Crystal  Symmetry  Case  Theory  Result
MnO6RuSr2  P4/mcc  -  CHGNet 0.3.0 (machine-learned potential)  V/N 13 Å^3/atom
ordered InTe0.5Se0.5  Fmmm  biaxially strained by -1.5% in the (010) plane  r²SCAN  strain energy per atom 2.664 meV/atom; avg. in-plane stress (+ = tension) -0.913 GPa
CaCdHP  P6_3mc  biaxially strained by +1% in the (0001) plane  HSE06  average electron effective mass 0.45 mₑ
Cu3Ti2  I4/mmm  -  HISS  theoretical E_gap 0.0 eV